crystal & system & theory & remark & initial-state contribution to the Ga 1s binding energy shift from the average over Ga atoms in the defect-free film [eV] & initial-state ΔBE(Ga 1s) vs. the same atom without the defect [eV] \\
\hline
InGaZnO4 in a low-density amorphous state at 5.24 g/cm³ & Ga atom (bonded to 4 O; 3.40 Å from the defect) at an O vacancy with one H 2.5 Å away (charge -1; as H on metal; the missing O was bonded to 2 In and 2 Zn; the metals nearest to the vacant site are In at 1.7 Å, Zn at 1.8 Å, In at 2.1 Å, Zn at 2.3 Å and Ga at 3.4 Å) & r2SCAN & not checked against measurements; a learned potential made the glass; it may ionize in a larger cell; metals trap two of the electrons, and in HSE06 such forms are almost never as stable as charge +1; without the cell's charged background, about 0.2 eV higher per unit of positive charge; with the core hole its sign may differ & 0.03 & -0.14 \\
amorphous Ga-Zn oxide (Ga:Zn = 5:1) & Ga atom (bonded to 4 O; 3.26 Å from the defect) at an O vacancy holding two H (charge 0; as two H on metals; the missing O was bonded to 3 Ga; nearest metals Ga at 1.7 Å, Ga at 1.9 Å, Ga at 2.0 Å, Ga at 3.2 Å and Zn at 3.2 Å) & r2SCAN & not checked against measurements; a learned potential made the glass; includes a lasting rearrangement of the glass; with the core hole its sign may differ & 0.37 & 0.00 \\
amorphous In-Ga oxide (In:Ga = 1:2) & Ga atom (bonded to 4 O; 3.62 Å from the defect) at an O vacancy holding two H (charge 0; as two H on metals; the missing O was bonded to 2 Ga; nearest metals Ga at 1.7 Å, Ga at 1.9 Å, Ga at 2.6 Å, In at 3.4 Å and In at 3.5 Å) & r2SCAN & not checked against measurements; a learned potential made the glass; includes a lasting rearrangement of the glass; with the core hole its sign may differ & 0.46 & 0.11 \\
amorphous mixed oxide of indium, gallium and zinc in the atomic proportions 1:4:1 & Ga atom (bonded to 5 O; 3.96 Å from the defect) at an O vacancy holding one H (charge -1; as H on metal; the missing O was bonded to 1 In, 1 Ga and 2 Zn; nearest metals Zn at 1.9 Å, Zn at 2.0 Å, Ga at 2.2 Å, In at 2.2 Å and Ga at 3.4 Å) & r2SCAN & not checked against measurements; a learned potential made the glass; metals trap two of the electrons, and in HSE06 such forms are almost never as stable as charge +1; includes a lasting rearrangement of the glass; without the cell's charged background, about 0.2 eV higher per unit of positive charge; with the core hole its sign may differ & 0.04 & -0.09 \\
amorphous In-Ga oxide (In:Ga = 3:1) & Ga atom (bonded to 4 O; 3.39 Å from the defect) at an O vacancy with one H 3.7 Å away (charge -1; as H on metal; the missing O was bonded to 2 In and 1 Ga; the metals nearest to the vacant site are In at 2.0 Å, In at 2.0 Å, In at 3.4 Å, In at 3.4 Å and In at 3.5 Å) & r2SCAN & not checked against measurements; a learned potential made the glass; metals trap two of the electrons, and in HSE06 such forms are almost never as stable as charge +1; without the cell's charged background, about 0.2 eV higher per unit of positive charge; with the core hole its sign may differ & -0.36 & -0.28 \\
amorphous Ga2O3 & Ga atom (bonded to 5 O; 3.93 Å from the defect) at interstitial H (charge -1; as H on metal; nearest metals Ga at 1.7 Å, Ga at 1.9 Å, Ga at 2.8 Å, Ga at 3.2 Å and Ga at 3.3 Å) & r2SCAN & not checked against measurements; a learned potential made the glass; usually not the lowest form at this charge; without the cell's charged background, about 0.2 eV higher per unit of positive charge; with the core hole its sign may differ & -0.28 & -0.40 \\
amorphous In-Ga mixed oxide with a molar In-to-Ga ratio of 1:1 & Ga atom (bonded to 6 O; 3.42 Å from the defect) at an O vacancy (charge +2; the missing O was bonded to 4 In; nearest metals In at 2.1 Å, In at 2.2 Å, In at 2.2 Å, In at 2.2 Å and Ga at 3.4 Å) & r2SCAN & not checked against measurements; a learned potential made the glass; without the cell's charged background, about 0.2 eV higher per unit of positive charge; with the core hole its sign may differ & 0.17 & 0.22 \\
amorphous mixed oxide of indium, gallium and zinc in the atomic proportions 2:3:1 & Ga atom (bonded to 5 O; 3.33 Å from the defect) at interstitial H (charge -1; as H on metal; nearest metals Ga at 1.9 Å, Ga at 2.0 Å, In at 2.0 Å, Zn at 2.6 Å and In at 3.3 Å) & r2SCAN & not checked against measurements; a learned potential made the glass; usually not the lowest form at this charge; without the cell's charged background, about 0.2 eV higher per unit of positive charge; with the core hole its sign may differ & -0.14 & -0.03 \\
amorphous mixed oxide of indium, gallium and zinc in the atomic proportions 4:2:3 & Ga atom (bonded to 4 O; 3.57 Å from the defect) at interstitial H (charge -1; as a hydroxyl; nearest metals Zn at 2.4 Å, In at 2.7 Å, In at 2.8 Å, In at 2.8 Å and Ga at 3.4 Å) & r2SCAN & not checked against measurements; a learned potential made the glass; it may ionize in a larger cell; metals trap two of the electrons, and in HSE06 such forms are almost never as stable as charge +1; includes a lasting rearrangement of the glass; without the cell's charged background, about 0.2 eV higher per unit of positive charge; with the core hole its sign may differ & 0.34 & 0.23 \\
amorphous Ga-Zn mixed oxide with a molar Ga-to-Zn ratio of 1:1 & Ga atom (bonded to 5 O; to 4 O without the defect; 3.82 Å from the defect) at interstitial H (charge -1; as a hydroxyl; nearest metals Zn at 2.6 Å, Ga at 2.6 Å, Zn at 2.7 Å, Zn at 2.8 Å and Ga at 2.9 Å) & r2SCAN & not checked against measurements; a learned potential made the glass; metals trap two of the electrons; without the cell's charged background, about 0.2 eV higher per unit of positive charge; with the core hole its sign may differ & 0.05 & -0.04 \\
amorphous Ga-Zn oxide (Ga:Zn = 2:1) & Ga atom (bonded to 4 O; 2.24 Å from the defect) at interstitial H (charge -1; as H on metal; nearest metals Ga at 1.7 Å, Zn at 1.8 Å, Ga at 2.2 Å, Zn at 3.0 Å and Ga at 3.1 Å) & r2SCAN & not checked against measurements; a learned potential made the glass; usually not the lowest form at this charge; without the cell's charged background, about 0.2 eV higher per unit of positive charge; with the core hole its sign may differ & -0.27 & -0.09 \\
amorphous Ga-Zn oxide (Ga:Zn = 1:2) & Ga atom (bonded to 5 O; 3.88 Å from the defect) at interstitial H (charge +1; as a hydroxyl; nearest metals Ga at 2.4 Å, Zn at 2.4 Å, Zn at 2.5 Å, Zn at 2.9 Å and Zn at 3.0 Å) & r2SCAN & not checked against measurements; a learned potential made the glass; includes a lasting rearrangement of the glass; without the cell's charged background, about 0.2 eV higher per unit of positive charge; with the core hole its sign may differ & 0.32 & 0.29 \\
amorphous In-Ga oxide (In:Ga = 1:5) & Ga atom (neighbours O at 1.81, 1.84 and 1.87 Å; H at 1.57 Å; nearest metal Ga at 2.94 Å; 1.57 Å from the defect) at interstitial H (charge -1; as H on metal; nearest metals Ga at 1.6 Å, Ga at 2.3 Å, Ga at 2.4 Å, Ga at 2.9 Å and In at 3.2 Å) & r2SCAN & not checked against measurements; a learned potential made the glass; usually not the lowest form at this charge; without the cell's charged background, about 0.2 eV higher per unit of positive charge; with the core hole its sign may differ & -0.21 & 0.27 \\
amorphous mixed oxide of indium, gallium and zinc in the atomic proportions 1:2:1 & Ga atom (bonded to 4 O; 2.85 Å from the defect) at an O vacancy (charge +2; the missing O was bonded to 1 In, 1 Ga and 1 Zn; nearest metals Zn at 2.5 Å, In at 2.8 Å, Ga at 2.9 Å, Ga at 3.2 Å and Zn at 3.3 Å) & r2SCAN & not checked against measurements; a learned potential made the glass; without the cell's charged background, about 0.2 eV higher per unit of positive charge; with the core hole its sign may differ & 0.70 & 0.56 \\
amorphous mixed oxide of indium, gallium and zinc in the atomic proportions 1:3:6 & Ga atom (bonded to 4 O; 3.42 Å from the defect) at an O vacancy holding one H (charge -1; as H on metal; the missing O was bonded to 2 Ga and 2 Zn; nearest metals Zn at 1.8 Å, Zn at 2.2 Å, Ga at 2.7 Å, Ga at 3.1 Å and Ga at 3.4 Å) & r2SCAN & not checked against measurements; a learned potential made the glass; it may ionize in a larger cell; metals trap two of the electrons, and in HSE06 such forms are almost never as stable as charge +1; without the cell's charged background, about 0.2 eV higher per unit of positive charge; with the core hole its sign may differ & -0.21 & -0.24 \\
amorphous In-Ga mixed oxide with a molar In-to-Ga ratio of 2:1 & Ga atom (bonded to 5 O; 3.75 Å from the defect) at an O vacancy with one H 2.6 Å away (charge -1; as H on metal; the missing O was bonded to 2 In and 1 Ga; the metals nearest to the vacant site are In at 1.4 Å, In at 1.9 Å, Ga at 2.2 Å, In at 3.4 Å and In at 3.4 Å) & r2SCAN & not checked against measurements; a learned potential made the glass; metals trap two of the electrons, and in HSE06 such forms are almost never as stable as charge +1; without the cell's charged background, about 0.2 eV higher per unit of positive charge; with the core hole its sign may differ & 0.36 & 0.53 \\